{"compound": "diamond cubic elemental silicon", "system": "interstitial hydrogen atom complexed with a silicon vacancy, charge 0, spin 1/2, about Cs symmetry, nucleus: Si with 3 Si at 2.34 Å, with the most spin", "method": "DD-PBE0 on HSE06 geometries", "net spin within the atom's Voronoi cell [electrons]": 0.474}